[PBEsol] hexagonal TaGe [P63/mmc, no. 194]: average DOS within approximately ±0.2 eV of the Fermi level = 0.802 states/eV per atom, average Fermi velocity = 4.248 10⁵ m/s
[LDA] h-gallium monotelluride: average DOS within approximately ±0.2 eV of the Fermi level = 0.021 states/eV per atom, arithmetic mean of the Voigt and Reuss shear moduli = 19.43 GPa, VRH Young's modulus = 48.74 GPa, elastic stiffness constant C11 = 81.21 GPa, elastic stiffness constant C12 = 24.18 GPa, elastic stiffness constant C13 = 14.68 GPa
[PBE+D3(BJ)] hexagonal gallium monosulfide (GaS) [P63/mmc, no. 194], initially NiAs-type: average DOS within approximately ±0.2 eV of the Fermi level = 0.284 states/eV per atom, average Fermi velocity = 8.320 10⁵ m/s, energy relative to the P63mc phase = 245.3 meV atom⁻¹
[PBEsol] MnGaAlS4, nanosheet, in-plane uniaxial ε = +1.5%, ⊥ shortest lattice translation: average DOS within approximately ±0.2 eV of the Fermi level = 0.249 states/eV per atom, spin polarization near the Fermi level = 21.76 %, maximum local spin moment = 3.959 μB
[r2SCAN] monoclinic Ni4GeSi3 [Pm, no. 6], shear strain of +2.25% between the [001] and [100] directions: average DOS within approximately ±0.2 eV of the Fermi level = 0.281 states/eV per atom
[rSCAN] NbSiC2 [P3m1]: average DOS within approximately ±0.2 eV of the Fermi level = 0.331 states/eV per atom
[PBE+D3(BJ)] trigonal TaSnTe4 [P3m1, no. 156]: average DOS within approximately ±0.2 eV of the Fermi level = 0.766 states/eV per atom
[PBEsol] WReS2Te2, nanosheet: average DOS within approximately ±0.2 eV of the Fermi level = 0.488 states/eV per atom
[PBE] Nb2Cr2CN [P4mm], +3% uniaxial strain along [100], other dimensions held: average DOS within approximately ±0.2 eV of the Fermi level = 0.463 states/eV per atom, strain-induced change in total energy = 15.65 meV atom⁻¹, uniaxial stress (tension positive) = 13.86 GPa
[rev-vdW-DF2] half-Heusler NiZnSb, +1.5% strain along the [111] axis, no transverse cell relaxation: average DOS within approximately ±0.2 eV of the Fermi level = 0.376 states/eV per atom, average Fermi velocity = 8.375 10⁵ m/s
[r2SCAN] HfTa2 [Fd-3m]: average DOS within approximately ±0.2 eV of the Fermi level = 2.208 states/eV per atom
[r2SCAN] cubic RuCoAl2 [Fm-3m, no. 225], -2.4% [111] uniaxial strain: average DOS within approximately ±0.2 eV of the Fermi level = 0.367 states/eV per atom, average Fermi velocity = 6.189 10⁵ m/s, strain-induced change in total energy = 8.055 meV atom⁻¹, uniaxial stress (tension positive) = -9.035 GPa
[r2SCAN] Pt3Se4Te2, nanosheet: average DOS within approximately ±0.2 eV of the Fermi level = 0.225 states/eV per atom
[PBE] tetragonal RhPtAl2 [P4/mmm, no. 123], -2.25% (001) biaxial strain: average DOS within approximately ±0.2 eV of the Fermi level = 0.546 states/eV per atom, average Fermi velocity = 4.652 10⁵ m/s, strain-induced change in total energy = 10.30 meV atom⁻¹, mean in-plane stress σ_∥ (positive = tensile) = -1.284 GPa
[LDA] orthorhombic SnSi3C2Ge2 [Pmm2, no. 25], +1.5% strain along the [010] axis, no transverse cell relaxation: average DOS within approximately ±0.2 eV of the Fermi level = 0.237 states/eV per atom
[r2SCAN] TaPbSe2S2, nanosheet: average DOS within approximately ±0.2 eV of the Fermi level = 0.427 states/eV per atom
[PBE] monoclinic Hf2V2CN3 [C2/m, no. 12]: average DOS within approximately ±0.2 eV of the Fermi level = 0.525 states/eV per atom
[PBE] hexagonal HfNbN2 [P-6m2, no. 187], +2% strain along the [11-20] axis, no transverse cell relaxation: average DOS within approximately ±0.2 eV of the Fermi level = 0.376 states/eV per atom, average Fermi velocity = 4.386 10⁵ m/s, strain-induced change in total energy = 6.650 meV atom⁻¹, uniaxial stress (tension positive) = 9.784 GPa
[MS2] monoclinic elemental sulfur (S) [C2/m, no. 12] (remark: doubtful): average DOS within approximately ±0.2 eV of the Fermi level = 0.323 states/eV per atom
[r2SCAN] monoclinic MgCdCu2O4 [Pm, no. 6]: average DOS within approximately ±0.2 eV of the Fermi level = 0.315 states/eV per atom, spin polarization near the Fermi level = -99.82 %, maximum local spin moment = 0.683 μB
[rSCAN] trigonal In3NSb2 [P3m1, no. 156]: average DOS within approximately ±0.2 eV of the Fermi level = 0.206 states/eV per atom
[PBE] tetragonal SrSc2PbO6 [P4/mmm, no. 123], at 6 GPa: average DOS within approximately ±0.2 eV of the Fermi level = 0.977 states/eV per atom
[LDA] delta-niobium(III) nitride: average DOS within approximately ±0.2 eV of the Fermi level = 0.455 states/eV per atom, average Fermi velocity = 8.725 10⁵ m/s
[LDA+SOC] Pd4Ge2Si3 [Amm2]: average DOS within approximately ±0.2 eV of the Fermi level = 0.346 states/eV per atom